Calculations on Al-site Cr (CrAl) in monoclinic YAl3N4 (space group Cm, No. 8) (atomically ordered alloy, substitution at the 2a Wyckoff site, 4 neighbouring N atoms, average site–N distance 1.95 Å) with DFT (r2SCAN) yield a distance from the Cr atom to its nearest neighbour, N (charge 0) of 1.88 Å, a displacement of the Cr atom from the lattice site (charge 0) of 0.09 Å, a distance from the Cr atom to its nearest neighbour, N (charge -1) of 1.98 Å and a displacement of the Cr atom from the lattice site (charge -1) of 0.13 Å.

Calculations on Si-site Cr (CrSi) in β-Si3N4 with DD-RSH-CAM yield a distance from the Cr atom to its nearest neighbour, N (charge -2) of 1.96 Å and a displacement of the Cr atom from the lattice site (charge -2) of 0.05 Å.

With hybrid DFT (HSE06), we obtain for Ta-site Cr (CrTa) in orthorhombic Ta3N5 (8f Wyckoff site, 6 N neighbours, mean distance 2.09 Å) a distance from the Cr atom to its nearest neighbour, N (charge +1) of 1.60 Å, a displacement of the Cr atom from the lattice site (charge +1) of 0.23 Å, a distance from the Cr atom to its nearest neighbour, N (charge 0) of 1.60 Å, a displacement of the Cr atom from the lattice site (charge 0) of 0.17 Å, a distance from the Cr atom to its nearest neighbour, N (charge -1) of 1.88 Å and a displacement of the Cr atom from the lattice site (charge -1) of 0.10 Å.